Q: What does OFR2 give for BaPb2Ta2O8 (R3m)?
A: The formation enthalpy is -2.38 eV atom⁻¹.

Task: estimate the HSE12 result for Zr2SnSe6 (P-31m).
Answer: calculated VBM–CBM gap 0.69 eV